{"formula": "La2Ir4Sn3Ge", "sg": "P-4m2", "case": "neutral Sn vacancy (4-fold site), 30-atom cell, from the pure elements", "xc": "MACE-MPA-0 (machine-learned potential)", "formation energy [eV]": 0.54}
{"formula": "PtAgBi2", "sg": "P-3m1", "xc": "PET-OMAD-S (machine-learned potential)", "lowest optical phonon at the zone centre (negative if imaginary) [cm⁻¹]": 72.26}
{"formula": "CoNi", "sg": "C2/m", "case": "(001) surface, 3.8 Å film", "xc": "DFT (r2SCAN)", "theoretical band gap [eV]": 0.00}
{"formula": "SrCdAsI", "sg": "R-3m", "case": "sheet, 1 layer", "xc": "r²SCAN+D3(BJ)", "ionization energy [eV]": 5.75}
{"formula": "Fe5Si2Ge", "sg": "I4/mmm", "xc": "MACE-MPA-0 (machine-learned potential)", "volume [Å³ per atom]": 11.1}
{"formula": "La2Cu4Ge3As", "sg": "P4mm", "case": "Zn on the Ge site (site 1 of 3), 1 in 9", "xc": "DFT (LDA)", "remark": "doubtful: it includes the strain energy of another functional's geometry", "substitution energy [eV]": 0.62}
{"formula": "Rh", "sg": "Fm-3m", "xc": "PBEsol+DMFT", "largest lasting moment of a d shell in the paramagnet [μB]": 0.143, "largest instantaneous moment of a d shell [μB]": 1.325}
{"formula": "K5AuI4 (100)", "sg": "I4/mmm", "case": "9.8 Å film", "xc": "DFT (LDA)", "remark": "doubtful: it includes the strain energy of another functional's geometry", "surface energy [J/m²]": 0.26}
{"formula": "LaSc2Ga2", "sg": "I4/mmm", "xc": "DFT (r2SCAN)", "lattice constant a [Å]": 4.439, "lattice constant c [Å]": 12.29}
{"formula": "Ta4NbMo3", "sg": "Pmmm", "case": "neutral Ta-on-Nb antisite, 32-atom cell", "xc": "DFT (r2SCAN)", "density of states within about 0.4 eV of the Fermi level [states/eV per atom]": 0.912}
{"formula": "TiNb4C4", "sg": "I4/m", "xc": "hybrid DFT (HSE06)", "density of states within about 0.4 eV of the Fermi level [states/eV per atom]": 0.319}
{"formula": "Zr6AlCrO2", "sg": "Amm2", "xc": "DFT (r2SCAN)", "transverse speed of sound in a polycrystal [km/s]": 3.650, "elastic Debye temperature [K]": 470.5}